DFT results

[r2SCAN+rVV10] hydroxylated monoclinic HfO2(-111), with 2.3 terminal OH and 2.3 bridging OH per nm², surface O atom (bonded to 3 Hf, and to Ru of the adsorbate; 1.4 Å below the adsorbate-free surface's top heavy atom; one of 2 alike) beside the adsorbed product of the step O-H* + Ru(EtCp)2 → O-Ru(EtCp)* + EtCpH, coverage 0.76 per nm² (remark: the product may have lower forms): shortest bond length O-Hf = 2.18 Å, longest bond length O-Hf = 2.27 Å, bond length O-Ru (to the adsorbate) = 2.19 Å